## Ti2GeSi3 (P4/mmm)
HSE results
formation energy from the elements: -0.30 eV/atom